We ran DFT (r2SCAN) on the point defect Vac_Nb⁰ in K₃Sr₂NbO₆ (Fddd) (Nb-rich) and found that its formation energy E_f is 16.49 eV.
When ordered Hg₀.₅Zn₀.₅O (R3̄m) is calculated with r2SCAN+rVV10, the magnetic moment is 0.00 μB per atom.
We ran DFT (r2SCAN) on the point defect Hᵢ in V₂WC₃ (Immm) and found that its change in the cell's net magnetic moment due to a single hydrogen interstitial is 0.00 Bohr magnetons.
We ran DFT (r2SCAN) on RbK₂In₃O₆ (P3̄m1) and found that its volume is 14.8 Å³ per atom.
When SrAu₂O₄ (I4₁/a) is calculated with the study of doping limits (r2SCAN, against HSE06's band edges), the p-type Fermi-level pinning energy above the valence-band maximum is -0.89 eV and the E_CBM − E_pin for n-type doping is -0.15 eV.
We ran hybrid DFT (HSE06) on ZnB₆N₆ (P31m) and found that its computed Eg (direct) is 3.00 eV.
We ran r2SCAN+rVV10 on NaLa₃Te₄ (P6₃/mmc) and found that its formation enthalpy is -1.72 eV atom⁻¹.
We ran DFT (r2SCAN) on a (001)-oriented surface of Ag₅CrF₈ (Pnnm) and found that its adsorption energy of intact H₂ (r²SCAN) is -0.23 eV.